First-principles data

compound; system; functional; mean Born effective charge of Hf [e]; mean Born effective charge of O [e]
monoclinic polymorph of HfO2 (space group P21/c); lattice-matched to the polar phase's (111) plane under +2% biaxial strain, in its own preferred orientation by energy; r2SCAN+rVV10; 5.16; -2.58